{"compound": "α-Ga2O3", "space_group": "R-3c", "system": "Y on Ga's site, neutral", "method": "HSE06 (partly with r²SCAN force constants) + T-matrix", "remark": "not checked against measurements", "lowest frequency of resonant phonon scattering, identified from phase shifts, sharp or broad [THz]": 3.3}
{"compound": "rutile SnO2", "system": "chromium incorporated on the tin sublattice (Cr_Sn), charge state 0, 2 unpaired spins", "method": "r²SCAN + T-matrix", "remark": "not checked against measurements; leaves out scattering by the defect's spin or reorientation", "lowest frequency of resonant phonon scattering, identified from phase shifts, sharp or broad [THz]": 4.3}
{"compound": "diamond-cubic Ge", "space_group": "Fd-3m", "system": "Rh on Ge's site, charge -1", "method": "PBEsol (partly with r²SCAN force constants) + T-matrix", "remark": "not checked against measurements; rough, as its electronic state depends on the k-points; the host's gap nearly or wholly closes in this functional; the force constants are rough; sensitive to a small gap between the defect's levels", "lowest frequency of resonant phonon scattering, identified from phase shifts, sharp or broad [THz]": 0.70}
{"compound": "3C-SiC", "system": "lithium incorporated on the carbon sublattice (Li_C), defect charge +1, spin moment 2 μB, off-center Li in a vacancy-interstitial-like configuration", "method": "PBEsol (partly with r²SCAN force constants) + T-matrix", "remark": "not checked against measurements; the defect's scattering is probably a little low; a charged defect's resonance can depend on the cell's size; leaves out scattering by the defect's spin or reorientation; from a small supercell, whose images affect the defect strongly; rough, as an atom is too loosely held to be harmonic; sensitive to a small gap between the defect's levels", "lowest frequency of resonant phonon scattering, identified from phase shifts, sharp or broad [THz]": 0.85}